First-principles data

Crystal; Space group; Method; Bulk modulus B0 [GPa]
Se4Ta3; P63/m; r²SCAN; 83